Simulation summary

Task: estimate the HSE06+D3 result for a sheet of 4H-AgI in P63mc (3 layers).
Answer: cleaving energy 0.18 J/m²